Calculations on a (010)-oriented surface of La6NSe3S2 [C2/m, no. 12] (6.1-Å-thick slab) with DFT-PBEsol yield a mean density of states in a window of roughly ±0.2 eV centred on E_F of 0.549 states/eV per atom.